Crystal	Space group	Case	Theory	Remark	Result
oxygen vacancy near the a-Al2O3/a-In3GaZn2O8 interface	-	a-In3GaZn2O8 side, 5.2 Å from interface 2, local coordination 2 In + 2 Zn	HSE	one site in one model	total spin magnetic moment (q = +1) 1 Bohr magnetons; shortest Zn–Zn internuclear distance across the vacancy with defect charge q = +1 2.65 Å; largest Hirshfeld atomic magnetic moment, on Zn, in charge state +1 0.22 Bohr magnetons
4H-silicon carbide	-	Ti interstitial defect (Ti_i), 4H polytype, charge +2, spin 1, about C3v symmetry, nucleus: C with 4 Si at 1.85 to 1.89 Å, 3.96 Å from the atom with the most spin, mean of 3 alike	r²SCAN on HSE06 geometries	in a test radical the isotropic part was over 25% off the all-electron value	isotropic ¹³C hyperfine coupling constant 8.26 MHz; axial component b of the carbon-13 hyperfine tensor (A∥ = a + 2b) 0.71 MHz
Sn + Xe system (two neutral atoms in free space)	-	lowest state found, referenced to the free atoms	scalar-relativistic LDA	not checked against measurements	interaction energy ΔE_int at 0.35 Å 9720.5 eV; interaction energy ΔE_int at 0.4 Å 6809.7 eV; interaction energy ΔE_int at 0.45 Å 4916.7 eV; interaction energy ΔE_int at 0.5 Å 3633.3 eV; interaction energy ΔE_int at 0.6 Å 2041.6 eV; interaction energy ΔE_int at 0.7 Å 1206.0 eV
Si0.5Ge0.5(100) slab with one Si-bound OH and one Ge-bound H per dimer, alternating between the two sides of the row	-	surface Si atom (bonded to O, Si and Ge, and to O of the adsorbate; 1.4 Å below the adsorbate-free surface's top heavy atom) beside reacted acetylacetone (enol) (inserted into a surface Ge-Si bond), areal coverage of 0.82 per square nanometer	r²SCAN+rVV10	one random arrangement of the alloy; other products may be lower	Si–O bond length 1.65 Å; d_Si-Si 2.38 Å; Si–Ge bond length 2.38 Å; surface–adsorbate Si–O bond length 1.65 Å
sinoite (disilicon dinitride oxide)	-	O–vacancy defect pair (O_N–V_N), charge -1, spin 1/2, about C1 symmetry, nucleus: Si with 1 O at 1.70 Å, 1 N at 1.88 Å and 2 Si at 2.25 to 2.36 Å, with the most spin	PBEsol on HSE06 geometries	the isotropic part lacks core polarization	²⁹Si a_iso -427 MHz; anisotropic HF interaction constant b for ²⁹Si (defined by A∥ = a + 2b) -22.4 MHz
amorphous HfO2 surface with an OH density of 6.7 nm⁻²	-	reaction HfCl4 → HfCl3* + Cl* at a full inhibitor layer of butylphosphonic acid (bound by BuPO3H2 + OH* → PC4H10O3* + H2O; 3.3 per nm²), A = 1.19 nm² per cell	r²SCAN+rVV10	one patch of a glass that a learned potential made	Bader partial charge on the reacting O atom in the transition-state structure -1.31 e; Bader partial charge on the reacting Cl atom in the transition-state structure -0.75 e
the reaction MoI* → Mo* + I* on Mo(110) precovered with 14.3 Si per nm²	-	1.12 nm² cell	r²SCAN+rVV10//rev-vdW-DF2	the same calculation in rev-vdW-DF2 missed its lab check on clean surfaces' barriers; the surface itself rearranges; an adsorbed state may be short-lived; the layer rearranges into a higher form than its reference, and a lower one may exist	forward activation barrier from the adsorbed reactant 0.26 eV
rhombohedral ordered PbZr0.5Ti0.5O3	R3m	As dopant on a Pb site (As_Pb), site 3a, first coordination shell 9 × O, average site–O distance 2.77 Å	r²SCAN with HSE06 band edges	a further charge may be stable; this method missed its lab check	maximum stable charge state 3 e; lowest stable charge state 1 e
Pd_i in amorphous WN	-	starting positions at the largest voids, after relaxation, mean over sites	r²SCAN	not checked against measurements; a learned potential made the glass; the glass settled further at some sites	incorporation energy with respect to bulk Pd 0.87 eV
diamond cubic silicon	-	As–C defect pair (As_Si–C_Si), charge-state-specific ground-state geometry	HSE	the pair may not be bound	(+1/0) charge transition level above the VBM at -1.5% hydrostatic volume change 0.716 eV; (+1/0) charge transition level above the VBM at +1.5% hydrostatic volume change 0.621 eV; ε(+1/0) − E_VBM at -2% (001) biaxial strain, lowest-energy orientation 0.640 eV; ε(+1/0) − E_VBM at +2% (001) biaxial strain, lowest-energy orientation 0.409 eV; Fermi level above EV at which the stable charge state changes between +1 and 0, for the lowest-energy defect orientation at -1% strain under uniaxial stress along [110] 0.564 eV; Fermi level above EV at which the stable charge state changes between +1 and 0, for the lowest-energy defect orientation at +1% strain under uniaxial stress along [110] 0.557 eV
amorphous Al2O3 with 7.2 OH per nm²	-	reaction [C4H12NSi]* + Mo(CO)6 → [C4H12NSi]Mo(CO)5* + CO at a full inhibitor layer of bis(dimethylamino)dimethylsilane (bound by SiMe2(NMe2)2 + H* → SiC4H12N* + C2H7N; 1.8 per nm²), less one molecule per cell,, 1.11 nm² cell	ωB97M-V//r²SCAN+rVV10	not checked against measurements; one patch of a glass that a learned potential made; the slab has a lower form	ETS relative to the separated reactants 0.75 eV; surface reaction barrier starting from the adsorbed state 1.59 eV; energy change of reaction from isolated reactants to adsorbed products -0.03 eV; reaction energy including product desorption, relative to the separated reactants 0.05 eV
amorphous In-Ga-Zn-O (In:Ga:Zn = 1:3:6)	-	Zn atom (bonded to 5 O; 3.62 Å from the defect) at an O vacancy holding one H (charge +1; as H on metal; the missing O was bonded to 1 In, 1 Ga and 2 Zn; nearest metals Ga at 1.9 Å, Zn at 2.0 Å, Zn at 2.4 Å, In at 2.8 Å and Zn at 3.6 Å)	r²SCAN	not checked against measurements; a learned potential made the glass; without the cell's charged background, about 0.2 eV higher per unit of positive charge; with the core hole its sign may differ	Zn 1s binding energy shift in the initial-state approximation, relative to the Zn mean in the pristine film -0.03 eV; ΔEB(Zn 1s, initial state) with respect to the same site in the defect-free cell 0.05 eV